Calculated properties

Compound & Space group & Case & Theory & Remark & Workfunction [eV] & lab value \\
\hline
WC-type niobium nitride & P$\bar{6}$m2 & (11$\bar{2}$0) slab, 10.3 Å film & r2SCAN & - & 4.11 & NbN (phase not stated): work function = 3.92 eV \\
ScAlSTe$_2$ & - & ultrathin sheet & PBEsol & - & 4.92 & - \\
NbAs$_2$ (niobium diarsenide) & C2/m & (100) slab, 12.2 Å film & PBE & - & 4.44 & - \\
Sn$_3$PtTe$_8$ & P$\bar{3}$m1 & (10$\bar{1}$0) slab, 3.7 Å film & PBE & - & 4.56 & - \\
K$_2$Au$_3$ & Immm & (100) slab, 7.3 Å film & r2SCAN & - & 3.18 & - \\
In (indium) & I4/mmm & (100) slab, 3.8 Å film & r2SCAN & doubtful & 3.79 & In (tetragonal, In type, I4/mmm): work function = 4.08 eV \\
SnSb (tin antimonide) & - & thin film exposing the (100) face, about 15 Å thick, with Ge for the outermost Sn & PBE & - & 4.39 & - \\
CaBi$_2$ & - & thin film exposing the (001) face, about 9 Å thick, with Ba for the outermost Ca & r2SCAN & - & 2.64 & - \\